1. low-density amorphous InGaZnO<sub>4</sub> (4.75 g/cm³), Zn atom (bonded to 4 O at 1.89 to 2.19 Å), sample 3, generated by quenching, no defect introduced: r2SCAN (remark: such values missed their lab check; a learned potential made the glass) C_Q (e²qQ/h) of ⁶⁷Zn 38.2 MHz, EFG tensor asymmetry 0.35